Calculated properties

LiLa3Ta2O8F4 [C2/c], ion: Bi3+, site: La1 | r2SCAN with spin-orbit coupling, ΔSCF scaled to measurement | A-band excitation energy of Bi(III): 4.47 eV | photon energy of Bi³⁺ luminescence: 2.90 eV
double perovskite Sr2InTaO6, ion: Bi3+, site: In | r2SCAN with spin-orbit coupling, ΔSCF scaled to measurement | A-band excitation energy of Bi(III): 3.57 eV